DFT results

zircon-type hafnium orthosilicate, copper interstitial defect (Cu$_\text{i}$) by HSE → distance from the Cu atom to its nearest neighbour, O (charge +2) 1.85 Å, distance from the Cu atom to its nearest neighbour, O (charge +1) 1.94 Å, distance from the Cu atom to its nearest neighbour, O (charge -1) 2.07 Å